With r2SCAN, we obtain for W_i in amorphous W50Si20N30 (largest interstitial voids as initial sites, relaxed, arithmetic mean over sites) (remark: not checked against measurements; a learned potential made the glass; an estimate, as the glass settled further at some sites) a dissolution energy relative to bulk W of 0.73 eV.